First-principles data

## Si0.5Ge0.5(100), with OH on each dimer's Si and H on its Ge, on alternate sides of the row, after replacing 2.4 OH per nm² by F, reaction OH(surface) + 1/2 F2(g) → F(surface) + 1/2 O2(g) + 1/2 H2(g), simulation cell with a 1.23 nm² cross-section parallel to the surface
RPBE//r2SCAN+rVV10 results
remark: r2SCAN+rVV10 missed its lab check on metals; one random arrangement of the alloy
mean reaction energy (from zero up to this coverage): -0.78 eV

## bare Cu(110) following oxygen adsorption, 16.7 × 10¹⁴ cm⁻² O added, reaction H2O(g) → O(surface) + H2(g), simulation cell with a 0.72 nm² cross-section parallel to the surface
rev-vdW-DF2//r2SCAN+rVV10 results
remark: r2SCAN+rVV10 missed its lab check; a rebuilt layer, which a real surface needn't reach; r2SCAN+rVV10's magnetism here may be an artefact
mean reaction energy (from zero up to this coverage): 0.93 eV

## OH-covered m-HfO2(001) with 7.6 nm⁻² bridge-bonded OH, after one-for-one F-for-OH exchange of 1.9 OH nm⁻², reaction OH(surface) + 1/2 F2(g) → F(surface) + 1/2 O2(g) + 1/2 H2(g), simulation cell with a 1.05 nm² cross-section parallel to the surface
RPBE//r2SCAN+rVV10 results
remark: not checked against measurements
mean reaction energy (from zero up to this coverage): -0.90 eV

## initially bare Al(111), after adsorbing 21.8 O per nm², reaction O(g) → O(surface), 0.83 nm² cell
RPBE//r2SCAN+rVV10 results
remark: r2SCAN+rVV10 missed its lab check; a rebuilt layer, which a real surface needn't reach
mean reaction energy (from zero up to this coverage): -7.18 eV

## Cl-exchanged β-Si3N4(0001) (initially 6.0 NH2 and 6.0 NH per nm², 6.0 NH2 per nm² replaced by Cl), reaction NH2(surface) + 1/2 Cl2(g) → Cl(surface) + 1/2 N2(g) + H2(g), simulation cell with a 1.50 nm² cross-section parallel to the surface
HSE06//r2SCAN+rVV10 results
remark: not checked against measurements
mean reaction energy (from zero up to this coverage): -0.21 eV

## AlN(10-10), with one NH2 on each top Al and one H on each top N, after replacing 4.3 NH2 per nm² by F, reaction NH2(surface) + 1/2 F2(g) → F(surface) + 1/2 N2(g) + H2(g), simulation cell with a 0.93 nm² cross-section parallel to the surface
RPBE//r2SCAN+rVV10 results
remark: not checked against measurements
mean reaction energy (from zero up to this coverage): -3.35 eV

## bare anatase TiO2(101) after chlorine-for-oxygen substitution (2.6 O nm⁻² replaced, Cl:O exchange ratio 2:1), reaction O(surface) + Cl2(g) → 2 Cl(surface) + 1/2 O2(g), simulation cell with a 1.16 nm² cross-section parallel to the surface
HSE06//r2SCAN+rVV10 results
remark: not checked against measurements
mean reaction energy (from zero up to this coverage): -0.04 eV

## F-exchanged OH,H-co-terminated Si(100)-(2×1) (one OH and one H per dimer, every OH on the same side of the row) with 2.5 OH per nm² converted to F, reaction OH(surface) + HF(g) → F(surface) + H2O(g), simulation cell with a 1.18 nm² cross-section parallel to the surface
HSE06//r2SCAN+rVV10 results
remark: r2SCAN+rVV10 missed its lab check on metals
mean reaction energy (from zero up to this coverage): -0.36 eV
mean reaction energy (from 1.7 per nm² up to this coverage): -0.35 eV

## fluorinated bixbyite In2O3(111), with 3.4 bridging F per nm², after replacing 2.3 O per nm² by 2 F each, reaction O(surface) + 2 HF(g) → 2 F(surface) + H2O(g), 1.78 nm² cell
HSE06//r2SCAN+rVV10 results
remark: not checked against measurements; a rebuilt layer, which a real surface needn't reach
mean reaction energy (from zero up to this coverage): -1.20 eV
mean reaction energy (from 1.7 per nm² up to this coverage): -1.14 eV

## originally bare (0001) face of alpha-Al2O3 with 5.1 oxygen atoms removed per square nanometer and 2 Cl put in place of each, reaction O(surface) + 2 HCl(g) → 2 Cl(surface) + H2O(g), simulation cell with a 1.37 nm² cross-section parallel to the surface
HSE06//r2SCAN+rVV10 results
remark: not checked against measurements; a rebuilt layer, which a real surface needn't reach
mean reaction energy (from zero up to this coverage): -0.75 eV
mean reaction energy (from 2.9 per nm² up to this coverage): 0.06 eV

## bare Mo(110) following fluorine adsorption, 1.2 × 10¹⁴ cm⁻² F added, reaction F(g) → F(surface), simulation cell with a 0.84 nm² cross-section parallel to the surface
r2SCAN+rVV10 results
remark: this method missed its lab check
mean reaction energy (from zero up to this coverage): -5.16 eV

## initially clean wurtzite ZnO(10-10) surface after adsorption of 1.5 HCl molecules per nm², reaction HCl(g) → HCl(surface, split or whole), simulation cell with a 1.34 nm² cross-section parallel to the surface
RPA@PBEsol//r2SCAN+rVV10 results
remark: not checked against measurements
mean reaction energy (from zero up to this coverage): -2.19 eV

## initially clean, siloxane-terminated α-quartz SiO2(0001) with 0.7 O/nm² replaced by Cl (2 Cl per O), reaction O(surface) + 2 HCl(g) → 2 Cl(surface) + H2O(g), simulation cell with a 1.44 nm² cross-section parallel to the surface
HSE06//r2SCAN+rVV10 results
remark: not checked against measurements
mean reaction energy (from zero up to this coverage): 0.51 eV